Computed values

Calculations on an O atom (bonded to 2 In and 1 Zn; 2.67 Å from the defect) at interstitial H (charge -1; as H on metal; nearest metals Zn at 1.7 Å, In at 1.8 Å, Ga at 3.0 Å, Zn at 3.0 Å and Ga at 3.5 Å) in amorphous InGaZnO4 (cooled at 270 K/ps) with DFT-r2SCAN (remark: not checked against measurements; a learned potential made the glass; usually not the lowest form at this charge; without the cell's charged background, about 0.2 eV higher per unit of positive charge; with the core hole its sign may differ) yield an initial-state O 1s core-level shift (CLS) from the mean O binding energy in the defect-free film of -0.39 eV and an initial-state chemical shift of the O 1s XPS binding energy from the same atom's defect-free value of -0.06 eV.